Calculated properties

We ran PBE+D3(BJ) on neutral antisite Te on the S sublattice (TeS) (next to 3 Sn) in SnTiS2Te2 (P3m1) (24-atom supercell, referenced to the pure elements) and found that its formation energy E_f is 0.75 eV.

We ran r²SCAN on W on the Hf site (WHf) (next to 6 Hf, 2 Y and 4 Zr) in ZrHf2Y (Pmm2) (doped with 25% tungsten) and found that its N(E) within ~0.4 eV of EF is 1.092 states/eV per atom.

We ran r2SCAN+D3(BJ) on a two-dimensional structure of Sb3GaSeS3Te2 (Cm) (1 layer thick) and found that its electron effective mass m* is 0.37 m0.

We ran LDA on Al substituting for Ni in PdNi (R-3m) (25% Al) and found that its total spin magnetic moment of the cell is 1.486 μ_B and its largest on-site spin moment is 0.398 μ_B.

We ran LDA (VWN) on a two-dimensional structure of CaSiTe3 (R3m) (2-layer-thick film) and found that its N(E) within ~0.2 eV of EF is 0.684 states/eV per atom.

We ran MACE-MPA-0 (machine-learned potential) on RuCaO3 (100) (Pnma) (8.3 Å slab) and found that its surface energy γ is 1.18 J m-2.

We ran GGA-PBE on the neutral vanadium self-interstitial in V3Bi3N8 (Pm) (simulation box of 28 atoms) and found that its greatest distance moved by any host atom is 1.964 Å.

We ran GGA-PBE on In2PAs (P1) and found that its cell volume per atom is 28.0 Å^3/atom.

When SnSiC2 (P63mc) is calculated with GGA-PBE, the total (electronic + ionic) dielectric constant is 12.2.

When MoSiC2 (P-4m2) is calculated with PET-OMAD-S (machine-learned potential), the arithmetic mean of the Voigt and Reuss shear moduli is 50.41 GPa, the Hill-averaged Young's modulus is 140.3 GPa, the elastic stiffness constant C11 is 282.4 GPa, the elastic stiffness constant C12 is 143.3 GPa, the elastic stiffness constant C13 is 194.0 GPa and the elastic stiffness constant C33 is 340.5 GPa.

When CdGeZn2Sn2O8 (C2/m) is calculated with SevenNet-0 (machine-learned potential) (remark: doubtful: the cell and its end members may not have kept one structure), the enthalpy of mixing ΔH_mix from the Imma end members CdZnSnO4 and GeZnSnO4 is -7.601 meV per atom.

We ran GGA-PBEsol on AgCuCs6O2 (P-6m2) and found that its electron effective mass m* is 0.56 m0.